* intermediate of the gas-phase silylation Ni(CH2CHCH2)Cp + Si2Cl6 → Ni(SiCl3)Cp + SiCl3CH2CHCH2, on the singlet surface, with no reacting bonds present except the existing Ni–C and the new Ni–Si: PW6B95-D3(BJ)//ωB97X-D3(BJ) (remark: not checked against measurements) H_rel (298 K, separated reactants as zero) -23.1 kJ/mol
* pre-reaction complex of the gas-phase ligand exchange CoCl₂ + Zn(C₂H₅)₂ → Co(C₂H₅)Cl + Zn(C₂H₅)Cl, spin quartet: PW6B95-D3(BJ)//ωB97X-D3(BJ) (remark: not checked against measurements) H_rel (298 K, separated reactants as zero) -42.2 kJ/mol